Simulation summary

Task: estimate the PBE result for hexagonal AlNbHfC in #187 (ordering with P-6m2 symmetry, 0% of pairs unlike) (remark: doubtful).
Answer: energy difference ΔE with respect to the P-3m1 ordered configuration 4.017 meV atom⁻¹

Q: What does PBE+D4 give for trigonal GaAlCu2O4 in #149 (remark: doubtful: it includes the strain energy of another functional's geometry)?
A: The energy difference ΔE with respect to the P-3m1 ordered configuration is -4.363 meV atom⁻¹.

Q: What does r2SCAN give for hexagonal ZnMg2O3 in #194?
A: The energy difference ΔE with respect to the P-3m1 ordered configuration is -2.466 meV atom⁻¹.